Re atom inserted into amorphous Ru80P20, relaxation started from the biggest holes in the network, averaged over sites
functional: r2SCAN meta-GGA
remark: not checked against measurements; a learned potential made the glass
solution energy referenced to bulk Re: 0.89 eV
E_sol at the TS of the minimum-barrier hop (vs. bulk Re): 2.11 eV